Computed values

Q: What does DFT (r2SCAN) give for Bi2Sn2Te5 (space group P-3m1)?
A: The net magnetic moment is 0.00 μB/atom.

Task: estimate the phonons alone in PBEsol, at 300 K result for Nb3SiC (space group Cmcm).
Answer: mean free path of electrons at 300 K 5.1 nm

Q: What does r2SCAN+rVV10 give for Ti2AsTe2 (space group R-3m)?
A: The calculated band gap is 0.00 eV.

Task: estimate the r2SCAN+D4 result for AlGeSe3 (space group P-31m).
Answer: density 4.73 g/cm³ and energy above competing phases 12 meV/atom

Task: estimate the r2SCAN+U+rVV10 result for TiGeO3 (space group R-3).
Answer: shear modulus 29 GPa and Young's modulus 73 GPa

Task: estimate the DFT (r2SCAN) result for the (2-1-11) surface of La3Zn3Ge2SbO14 (space group P3).
Answer: surface energy 1.05 J/m2

Experimentally, Mg2V2O7 (triclinic, P-1) has a density of 3.26 g/cm³ (from X-ray cell).
Q: What does r2SCAN+U give for α-magnesium pyrovanadate?
A: The density is 3.39 g/cm³ and the energy above competing phases is -10 meV/atom.

Q: What does r2SCAN+rVV10 give for La4ThSbTe4 (space group I4/m)?
A: The shear modulus is 26 GPa and the Young's modulus is 69 GPa.

Q: What does r2SCAN+U give for the (010) surface of AgFeMo2O8 (space group P2/c)?
A: The surface energy is 0.38 J/m2.

Q: What does DFT (r2SCAN) give for zincblende Ge0.5Si0.5?
A: The electronic permittivity by r2SCAN is 12.87.

Q: What does rev-vdW-DF2 give for Y2TeSe2 (space group Immm)?
A: The volume is 31.5 Å³/atom.

Task: estimate the DFT (r2SCAN) result for the (10-11) surface of CaMg2P2 (space group P-3m1).
Answer: ionization energy 4.00 eV